{"compound": "reaction Ru(cod)(CO)3(g) + 19/2 O2(g) → Ru(s) + 11 CO2(g) + 6 H2(g)", "system": "cod: 1,5-cyclooctadiene", "method": "ωB97M-V with measured sublimation enthalpies", "remark": "this method missed its lab check", "ΔrH(298 K) [eV]": -40.35}
{"compound": "reaction Rh(CH2CHCH2)(CO)2(g) + 3/2 N2H4(g) → Rh(s) + 3 HCN(g) + 2 CO(g) + 4 H2(g)", "method": "ωB97M(2) with measured sublimation enthalpies", "remark": "the same calculation in ωB97M-V missed its lab check", "ΔrH(298 K) [eV]": 2.72}